The point defect Hg_Hf in m-hafnium(IV) oxide (charge -3, spin 1/2, about C1 symmetry, nucleus: Hf with 7 O at 2.06 to 2.21 Å, 3.89 Å from the atom with the most spin) was studied in DFT-HSE06 (remark: this charge is never the stable one; the isotropic part lacks core polarization), where its hafnium-177 hyperfine interaction tensor eigenvalue closest to zero equals 5.72 MHz, its ¹⁷⁷Hf HFC principal value A_ii (second largest in magnitude) equals 6.13 MHz and its ¹⁷⁷Hf A-tensor eigenvalue of largest magnitude equals 7.94 MHz.